Computed values

InGaZnO$_4$ in a low-density amorphous state at 4.75 g/cm³, In atom (bonded to 5 O; 3.21 Å from the defect) at interstitial H (charge +1; as a hydroxyl; nearest metals Ga at 2.5 Å, Ga at 2.5 Å, Zn at 2.6 Å, In at 2.9 Å and In at 3.2 Å) / LAK on r²SCAN geometries (remark: such values missed their lab check, which had only other elements; a learned potential made the glass; the structure isn't a minimum in HSE06) / ¹¹⁵In NMR quadrupolar coupling parameter C_Q 126 MHz